| formula | system | theory | remark | result |
|---|---|---|---|---|
| a shorted capacitor of tetragonal (P4mm) PbTiO3 (001) on SrO-ended SrRuO3(001) and under SrO-ended SrMoO3(001) | 17 cation planes thick, ending in TiO2, cubic perovskite SrRuO3 and cubic perovskite SrMoO3 strained to fit the film, abrupt single-domain model, polarized away from the top interface, planes counted from the interface that the polarization points away from | r2SCAN+rVV10 | not checked against measurements | density of states at the Fermi level in cation plane 13 0.18 per eV per cation; density of states at the Fermi level in cation plane 14 0.0035 per eV per cation; density of states at the Fermi level in cation plane 15 0.41 per eV per cation; density of states at the Fermi level in cation plane 16 0.0050 per eV per cation; density of states at the Fermi level in cation plane 17 0.29 per eV per cation |
| polar tetragonal (P4mm) BaTiO<sub>3</sub>(001) slab between the (001) faces of two short-circuited iron electrodes | 16 cation planes thick, ending in TiO2 below and BaO above, bcc Fe strained to fit the film, abrupt single-domain model, polarized away from the top interface, planes counted from the interface that the polarization points away from | r2SCAN+rVV10 | not checked against measurements | density of states at the Fermi level in cation plane 13 0.0011 per eV per cation; density of states at the Fermi level in cation plane 14 0.059 per eV per cation; density of states at the Fermi level in cation plane 15 0.0027 per eV per cation; density of states at the Fermi level in cation plane 16 0.19 per eV per cation |
| polar tetragonal (P4mm) PbZr<sub>0.5</sub>Ti<sub>0.5</sub>O<sub>3</sub>(001) slab between the (001) faces of two short-circuited rhodium electrodes | 16 cation planes thick, ending in (Zr,Ti)O2 below and PbO above, ordered alloy, fcc Rh strained to fit the film, single domain, polarized toward the top interface, planes counted from the interface that the polarization points away from | r2SCAN+rVV10 | not checked against measurements; the electrode is strained by up to 6.0% | density of states at the Fermi level in cation plane 13 0.00066 per eV per cation; density of states at the Fermi level in cation plane 14 0.0031 per eV per cation; density of states at the Fermi level in cation plane 15 0.025 per eV per cation; density of states at the Fermi level in cation plane 16 0.15 per eV per cation |